PBEsol ΔSCF on r2SCAN+rVV10 geometries predicts that a surface Ir atom (bonded to 9 Ir, and to In of the adsorbate; level with the adsorbate-free surface's top heavy atom; one of 3 alike) beside reacted InCl3 (split into Cl2In (on Ir) and Cl (on Ir)) on clean (111) surface of iridium (coverage 0.98 per nm²) (remark: its lab check passed, but had no case like this; other products may be lower) has an Ir 4f7/2 BE (vs. EF, one-point calibration to experiment) of 60.34 eV and a ΔBE(Ir 4f7/2) vs. the substrate peak of -0.47 eV.